Simulation summary

mBJ run on Mg8Si3GeO16 (Pm) finished: calculated bandgap = 6.6 eV
PBEsol+SOC run on magnesia (Fm-3m), Mg-site Pd (Pd_Mg), substitution level 1/27 finished: total spin magnetic moment of the cell = 1.993 μ_B, largest local spin magnetic moment μ_spin = 1.210 μ_B, largest single-atom μ_orb (magnitude) = 0.164 μ_B